Simulation summary

SiICH3* → CH3* + SiI* on Si-terminated tetragonal WSi2(112) by rev-vdW-DF2 (remark: the surface itself rearranges; a much lower path may exist) => C-Si distance in the transition state (breaking bond) 2.11 Å, magnitude of the transition state's imaginary frequency (rigid slab) 101 cm-1, net Bader charge on the adsorbate in the transition state -0.29 e, zero-point correction to the forward barrier -0.05 eV
anatase cell of 12 TiO2 units with Sc occupying 3 of the Ti sites and 1 of the interstitial sites, most favorable arrangement found, P1 symmetry, no external stress, a ≤ b in the ideal anatase frame by LDA (remark: not checked against measurements) => lattice constant a 3.822 Å, lattice constant b 3.909 Å, lattice constant c 9.493 Å, volume per formula unit 35.46 Å³, largest deviation of a cell angle from 90° 0.3 degrees
shorted MIM capacitor with a wurtzite Al0.67Sc0.33N(0001) dielectric and Al(111) electrodes, 12-cation-layer monodomain film, zigzag-chain ordering of the minority cation, abrupt interfaces, face-centered cubic aluminum strained to match by PBEsol on r2SCAN+rVV10 geometries (remark: not checked against measurements; an electrode reconstructed) => out-of-plane electric field in the film (negative if it opposes the polarization) 0.6 MV/cm
3C-SiC (F-43m) with P on 3.7% of the Si sites (1.8×10²¹ cm⁻³), periodic array of neutral dopants, at the undoped r2SCAN lattice by r²SCAN (remark: not checked against measurements) => change from spin-orbit coupling in the Fermi level's depth in the band (undoped host with as many electrons in rigid bands) 0.000 eV
short-circuited capacitor of tetragonal P4mm KNbO3(001) with Ru-terminated RuAl(001) electrodes, 17-cation-layer film, KO termination, CsCl-structured RuAl strained to the film lattice, abrupt monodomain model by PBEsol with a finer k-mesh on r2SCAN+rVV10 geometries (remark: the same calculation in r2SCAN+rVV10 missed its lab check; the electrode is strained by up to 5.8%; sensitive to the k-mesh; carriers spilled into the film in r2SCAN+rVV10, so barriers and fields reflect a pinned band edge, not the interface; includes any change in the interface's bonding) => change in the electron barrier on polarization switching (pointing away from the electrode minus toward it) 0.26 eV
gas-phase dissociative electron attachment e⁻ + Ru(acac)(CO) → Ru(CO) + acac⁻, acac: acetylacetonato by PBE0-D3(BJ)//ωB97X-D3(BJ) (remark: not checked against measurements) => thermochemical threshold energy at 0 K 1.07 eV
formation of [B(H2PO4)(OH)2(H2O)] from [B(OH)3] and H3PO4 in aqueous solution, ligand, in any protonation state: phosphate by r2SCAN-D4/SMD//B3LYP-D4 with 12 explicit outer waters (remark: not checked against measurements, and ωB97M-V/SMD's mean absolute error on binding constants is 1.8 log units) => log10 of the equilibrium constant at 25 °C -2.0
RhSi (#62), silicon vacancy defect by r2SCAN + transition-state theory with r2SCAN vibrations (remark: this method missed its lab check on diffusion in compounds) => log10 of the defect's own diffusion coefficient in cm²/s at 300 °C (along c) -16.0